Simulation summary

| Compound | Symmetry | Case | Method | Result |
|---|---|---|---|---|
| zinc-blende AlP | F-43m, no. 216 | interstitial H atom | HSE06 | (+/-) CTL above the VBM 1.43 eV; (+/-) CTL below the CBM 0.86 eV |
| CdZn2Te3 | Cc, no. 9 | Al substitutional on Zn, crystallographic site 4a located at 0.0, 0.42, 0.0 | HSE06 | (+/0) CTL above the VBM 2.00 eV; (+/0) CTL below the CBM 0.01 eV |